Simulation summary

At the HSE06 level, CaCuO8P2Sr (space group #2) shows a computed minimum direct band gap of 4.22 eV.